First-principles data

compound & space group & theory & density ρ [g/cc] & energy above the convex hull of competing phases [meV per atom] & DOS(EF) [per eV per atom] \\
\hline
Co1 Rh1 Sr2 & R3m & DFT-PBEsol & 4.76 & 90 & 0.99 \\